First-principles data

Sc at the symmetric (10-12)[1-210] tilt GB in Ru (hcp), sitting substitutionally on Ru positions, solute excess counted as 2.92 solute atoms per nm² by LAK + Landauer transport (remark: the same calculation in r2SCAN missed its lab check on pure metals' clean boundaries; may not be converged) → excess specific resistance relative to the clean boundary 0.038 fΩ m², specific resistance (resistance × area) 0.588 fΩ m², electron reflection coefficient R (mean) 50.6 %, Landauer conductance divided by cross-sectional area 0.8615 ×10¹⁵ S/m²
interstitial nitrogen in the asymmetric Σ75 52.2° grain boundary (3 -4 0)/(2 -11 10) of body-centred cubic molybdenum, site no. 2 of 147 in order of increasing energy from a machine-learning potential, 0.67 solutes per nm² by LAK + Landauer transport (remark: the same calculation in r2SCAN missed its lab check on pure metals' clean boundaries) → excess specific resistance relative to the clean boundary 0.025 fΩ m², specific resistance (resistance × area) 1.02 fΩ m², mean electron reflection probability for incidence from the (3 -4 0) grain 54.1 %, mean electron reflection probability for incidence from the (2 -11 10) grain 53.4 %, Landauer conductance divided by cross-sectional area 0.5254 ×10¹⁵ S/m²
Mg at the Σ5 (001) twist grain boundary in fcc Cu, substituting for Cu, 3.13 solute atoms per nm² by LAK + Landauer transport (remark: the same calculation in r2SCAN missed its lab check on pure metals' clean boundaries; may not be converged) → excess specific resistance relative to the clean boundary 0.026 fΩ m², specific resistance (resistance × area) 0.182 fΩ m², electron reflection coefficient R (mean) 16.7 %, Landauer conductance divided by cross-sectional area 0.9193 ×10¹⁵ S/m²